Simulation summary

| compound | symmetry | functional | result |
|---|---|---|---|
| InNb₂B | P6₃/mmc | r2SCAN+rVV10 | elongation of the crystal's equilibrium form 1; flatness of the minimum-surface-energy crystal shape 1.04; dominant facet family's share of the equilibrium crystal shape (ECS) area 38 %; Wulff-averaged surface energy 2.424 J m⁻²; E_form (5 nm NP) -0.162 eV atom⁻¹; sphericity Ψ of the equilibrium particle shape 0.93 |
| Ni₁₅Mn₄Zr | P4/mmm | DFT (r2SCAN) | elongation of the crystal's equilibrium form 1; flatness of the minimum-surface-energy crystal shape 1.06; Wulff-averaged surface energy 2.246 J m⁻²; E_form (5 nm NP) -0.023 eV atom⁻¹; sphericity Ψ of the equilibrium particle shape 0.95 |
| SnTa₈ | I4/mmm | DFT (r2SCAN) | elongation of the crystal's equilibrium form 1.11; flatness of the minimum-surface-energy crystal shape 1; dominant facet family's share of the equilibrium crystal shape (ECS) area 29 %; Wulff-averaged surface energy 2.32 J m⁻²; E_form (5 nm NP) 0.321 eV atom⁻¹; sphericity Ψ of the equilibrium particle shape 0.95 |
| Ba3Ir2Zn7 | I4/mmm | r2SCAN+rVV10 | elongation of the crystal's equilibrium form 1; flatness of the minimum-surface-energy crystal shape 1.746; dominant facet family's share of the equilibrium crystal shape (ECS) area 45 %; Wulff-averaged surface energy 0.73 J m⁻²; E_form (5 nm NP) -0.107 eV atom⁻¹; sphericity Ψ of the equilibrium particle shape 0.86 |
| Zr₄YN₄ | I4/m | DFT (r2SCAN) | elongation of the crystal's equilibrium form 1.05; flatness of the minimum-surface-energy crystal shape 1; dominant facet family's share of the equilibrium crystal shape (ECS) area 58.5 %; Wulff-averaged surface energy 1.52 J m⁻²; E_form (5 nm NP) -1.542 eV atom⁻¹; sphericity Ψ of the equilibrium particle shape 0.83 |
| VNiB | Cmcm | DFT (r2SCAN) | elongation of the crystal's equilibrium form 1.01; flatness of the minimum-surface-energy crystal shape 1.01; dominant facet family's share of the equilibrium crystal shape (ECS) area 40 %; Wulff-averaged surface energy 3.033 J m⁻²; E_form (5 nm NP) -0.347 eV atom⁻¹; sphericity Ψ of the equilibrium particle shape 0.94 |
| NbLi₂O₃ | Immm | DFT (r2SCAN) | elongation of the crystal's equilibrium form 1.22; flatness of the minimum-surface-energy crystal shape 1.09; dominant facet family's share of the equilibrium crystal shape (ECS) area 40 %; Wulff-averaged surface energy 0.958 J m⁻²; E_form (5 nm NP) -2.463 eV atom⁻¹; sphericity Ψ of the equilibrium particle shape 0.87 |
| YEu | R3m | DFT (r2SCAN) | elongation of the crystal's equilibrium form 1; flatness of the minimum-surface-energy crystal shape 1.22; dominant facet family's share of the equilibrium crystal shape (ECS) area 25 %; Wulff-averaged surface energy 0.722 J m⁻²; E_form (5 nm NP) 0.246 eV atom⁻¹; sphericity Ψ of the equilibrium particle shape 0.94 |